{"compound": "tetragonal Sr4LaTe5", "space_group": "No. 139", "method": "r2SCAN+rVV10", "volume per atom [A^3/atom]": 36}
{"compound": "monoclinic Tl2PbRuF8", "space_group": "No. 10", "method": "DFT-r2SCAN", "volume per atom [A^3/atom]": 18}
{"compound": "orthorhombic RhIrPd", "space_group": "No. 59", "method": "DFT-r2SCAN", "volume per atom [A^3/atom]": 14}
{"compound": "trigonal Cs3KW2S8", "space_group": "No. 164", "method": "r2SCAN+rVV10", "volume per atom [A^3/atom]": 33}